Calculated properties

Compound & Case & Theory & Remark & Result \\
\hline
dissociation of cyclo[C(CHCH$_{3}$)CHCHCHCH]* into cyclo[C(CHCH$_{2}$)CHCHCHCH]* and H* on the Ni-terminated (100) slab of δ-Ni$_{2}$Si (b < a < c) & - & rev-vdW-DF2 & - & d(C–H) at the transition state for the bond being cleaved 1.63 angstrom; magnitude of the imaginary vibrational wavenumber at the saddle point, slab kept rigid 804 cm^-1; net adsorbate charge at the transition state from Bader analysis -0.43 e; ΔZPE‡ (forward) -0.11 eV \\
dissociation of adsorbed CH$_{2}$CCHC into adsorbed CHCCHC and H on Ru(0001) & - & rev-vdW-DF2 & - & d(C–H) at the transition state for the bond being cleaved 1.51 angstrom; magnitude of the imaginary vibrational wavenumber at the saddle point, slab kept rigid 830 cm^-1; net adsorbate charge at the transition state from Bader analysis -0.92 e; ΔZPE‡ (forward) -0.14 eV \\
HCOOH* dissociation to COOH* + H* on F/Mo(110) with 10.7 F atoms/nm² & 1.12 nm² of surface per periodic cell & rev-vdW-DF2 & the layer has a lower arrangement that the search missed; the barrier may be too high, as the path starts above the reactants' lowest state; the layer rearranges into a higher form than its reference, and a lower one may exist & d(C–H) at the transition state for the bond being cleaved 1.38 angstrom; magnitude of the imaginary vibrational wavenumber at the saddle point, slab kept rigid 241 cm^-1; net adsorbate charge at the transition state from Bader analysis -0.74 e; ΔZPE‡ (forward) -0.11 eV \\
elementary step CH$_{2}$CH(CH$_{2}$)O* + O* → CH$_{2}$CH(CH)O* + OH* on Rh(211) & - & rev-vdW-DF2 & - & d(C–H) at the transition state for the bond being cleaved 1.48 angstrom; r(H···O) of the newly forming bond in the transition structure 1.20 angstrom; magnitude of the imaginary vibrational wavenumber at the saddle point, slab kept rigid 1553 cm^-1; net adsorbate charge at the transition state from Bader analysis -1.14 e; ΔZPE‡ (forward) -0.18 eV \\